β-Si3N4(0001) with 6.0 OH and 6.0 NH per nm², reaction OH* + EtOH → OEt* + H2O (EtOH = ethanol), 1.50 nm² cell by r2SCAN+rVV10 (remark: the slab has a lower form) -> length of the new Si-O bond in the product 1.64 Å
Mo adatom on free-standing monolayer 2H-WS2 by r2SCAN+rVV10 (remark: the same atoms are lower as another defect; not checked against measurements) -> formation energy when neutral (from bcc Mo) 5.17 eV
diamond cubic silicon, (Al(Si) + Zn(Si)) complex, charge 0, spin 1/2, about Cs symmetry, nucleus: Si with 1 Zn at 2.32 Å and 3 Si at 2.33 to 2.36 Å, 4.06 Å from the atom with the most spin by PBEsol on HSE06 geometries (remark: the cell is far too small for this state; rough, as it's sensitive to the k-mesh; the isotropic part lacks core polarization) -> isotropic ²⁹Si hyperfine coupling a 5.40 MHz, axial ²⁹Si hyperfine coupling b (A∥ = a + 2b) -1.28 MHz
amorphous Ga-Zn-O with Ga:Zn = 1:5, Ga atom (bonded to 4 O; 3.88 Å from the defect) at an O vacancy holding one H (charge -1; as H on metal; the missing O was bonded to 4 Zn; nearest metals Zn at 1.4 Å, Zn at 1.6 Å, Zn at 1.8 Å, Zn at 2.2 Å and Zn at 3.6 Å) by HSE06 on r2SCAN geometries (remark: such values missed their lab check; a learned potential made the glass; metals trap two of the electrons, and in HSE06 such forms are almost never as stable as charge +1) -> quadrupole coupling C_Q of ⁷¹Ga 30.9 MHz
gaseous RuCp⁻, quintet, anion of: (cyclopentadienyl)ruthenium by B2GP-PLYP-D3(BJ)//ωB97X-D3(BJ) (remark: a ground state's spin is unsure) -> electronic energy of the triplet relative to the quintet -0.09 eV
clean Pt(111), reaction HfCl4 → HfCl3* + Cl* at a full inhibitor layer of bis(dimethylamino)dimethylsilane (bound by SiMe2(NMe2)2 → SiC6H17N2* + ½ H2; 1.2 per nm²), less one molecule per cell,, 1.67 nm² cell, gas at 10 Pa by transition-state theory on rev-vdW-DF2//r2SCAN+rVV10 (remark: not checked against measurements; an unconfirmed saddle; the product can fall back, so it assumes a further step that takes 1 s; with estimated vibrations) -> log10 of the net rate per site in s⁻¹, ignoring competing reactions (150 °C) -2.0, log10 of the net rate per site in s⁻¹, ignoring competing reactions (250 °C) -1.5, log10 of the net rate per site in s⁻¹, ignoring competing reactions (350 °C) -1.1
gaseous Mo(CH3N(CH3)NH)Cl3 by ωB97M-V//ωB97X-D3(BJ) -> ground-state spin multiplicity 3
aqueous reaction of [Ge(OH)5]⁻ with H2O to give [Ge(OH)6]²⁻ and H⁺ by r2SCAN-D4/SMD//B3LYP-D4 with no outer waters and a literature proton hydration energy (remark: the same calculation in ωB97M-V/SMD missed its lab check; the method's mean absolute error on like measurements is 4.0 log units) -> pKa at 25 °C 20.2
model SiOCH: methylated a-SiO2, 2.8 Si-CH3 nm⁻², 1.4 OH nm⁻², reaction O-H* + RuCpEt(CO)2 → O-Ru(C5H5)(CO)2* + C2H6 (RuCpEt(CO)2 = dicarbonyl(cyclopentadienyl)(ethyl)ruthenium), 1.45 nm² cell by optB88-vdW//r2SCAN+rVV10 (remark: not checked against measurements; one patch of a glass that a learned potential made; the slab may have a lower form) -> reaction energy (from the separated reactants to the adsorbed products) -1.13 eV, reaction energy (from the separated reactants to the separated products) -0.67 eV, desorption energy of the gaseous product 0.46 eV
a-InGaZnO4 (cooling rate 3 K/ps), O atom (bonded to 3 Ga at 1.86 to 1.93 Å), defect-free, quenched sample 2 by LAK on r2SCAN geometries (remark: such values missed their lab check; a learned potential made the glass) -> quadrupole coupling C_Q of ¹⁷O 5.90 MHz
CH4* → CH3* + H* step on an Mo(110) surface pre-dosed with 7.1 CH3 per nm², 1.12 nm² cell by RPBE//rev-vdW-DF2 (remark: the layer rearranges into a higher form than its reference, and a lower one may exist) -> reverse activation barrier from the separately adsorbed products 0.97 eV, energy of the transition state relative to the gas-phase reactant 1.88 eV, energy of the transition state less that on the clean surface, both relative to the gas 0.74 eV
interstitial H in amorphous In-Ga-Zn oxide (In:Ga:Zn = 2:1:3), charge -1, as a hydroxyl whose O is bonded to Zn at 2.05 Å, Zn at 2.13 Å, In at 2.29 Å, with the next O 2.56 Å from H by r2SCAN (remark: a learned potential made the glass; this method's wavenumbers just missed their lab check) -> harmonic O-H stretch wavenumber 3733 cm-1, O-H bond length 0.967 Å, Bader charge of H 0.57 e
GaN(0001) after 7.6 HF per nm² adsorb on a surface having three Ga–OH and one Ga–H2O per four top-layer Ga atoms, removal of one surface atom as GaF3(g), 1.05 nm² cell by HSE06//r2SCAN+rVV10 (remark: not checked against measurements; a rebuilt layer, which a real surface needn't reach; an upper bound; the polar slab has an unscreened field; the starting surface has a lower form) -> removal energy (at the easiest site found, with any ligands taken from the surface) 2.78 eV
gaseous SiCl3(acac)⁻, doublet, anion of: (acetylacetonato)trichlorosilane by ωB97X-D3(BJ) -> Hirshfeld charge on the Si atom 0.39 e, least positive Hirshfeld charge on one Cl atom -0.32 e, most positive Hirshfeld charge on one Cl atom -0.23 e, Hirshfeld charge on the acetylacetonato ligand -0.61 e, Hirshfeld spin population on the Si atom 0.02, Hirshfeld spin population on each Cl atom 0.00
gas-phase reaction GaEt3(AsH3) → GaEt3 + AsH3 by PBE0-D3(BJ) -> Ga-As distance to the leaving ligand in the reactant 2.793 Å, total Wiberg-Mayer bond order to the leaving ligand 0.39, relaxed force constant of the bond that breaks 22 N/m, Bader charge on the leaving ligand in the reactant 0.09 e, electronic dissociation energy to unrelaxed fragments 45 kJ/mol
amorphous 3:1:2 indium-gallium-zinc oxide, O atom (bonded to 2 In, 1 Ga and 1 Zn at 1.87 to 2.57 Å), defect-free, quenched sample 7 by LAK on r2SCAN geometries (remark: such values missed their lab check; a learned potential made the glass; the sign means little, as η is near 1) -> quadrupole coupling C_Q of ¹⁷O -2.45 MHz